Calculated properties

r2SCAN gives Ge on Si's site next to Sc on Si's site in 4H-SiC [P63mc] (remark: at or just beyond a band edge in HSE06) a trap level Et − Ev (0/+1) of -0.19 eV.